Computed values

Calculations on the band of the antisymmetric Si-O stretch of O bonded to two Si (one mode per cell) at the reacting site after the step O-SiH2I* + H2O → O-SiH2(OH)* + HI (earlier: SiH2I2 binds at O-H and loses I as HI) on hydroxylated α-cristobalite SiO₂(101) (single silanols, 4.9 OH/nm²) (1.6 nm² cell) with PBEsol (remark: the product may have lower forms) yield a d_avg of the bonds involved in the stretching mode of 1.620 angstrom.
Calculations on the band of the Si-H stretch of SiH bonded to three Si (3 modes per cell) at the reacting site before the step SiHCl3(g) → SiHCl2* + Cl* (at two bonded surface atoms (bare Si and bare Si)) on otherwise H-covered Si(110) (1.3 nm² cell) with r²SCAN+rVV10 yield a d_avg of the bonds involved in the stretching mode of 1.494 angstrom and a longitudinal Cartesian force constant between the bonded atoms of 15.8 eV/Å².
Calculations on the band of the N-H stretch of weakly hydrogen-bonded NH bonded to two Si (one mode per cell) at the reacting site before the step N-MoF5* + N2H4 → N-MoF4(NHNH2)* + HF (earlier: MoF6 binds at N-H and loses F as HF; one surface proton had also moved) on (0001) face of beta-Si₃N₄ carrying 6.0 NH₂ sites and 6.0 NH sites per nm² (1.5 nm² cell) with rev-vdW-DF2 yield a d_avg of the bonds involved in the stretching mode of 1.034 angstrom.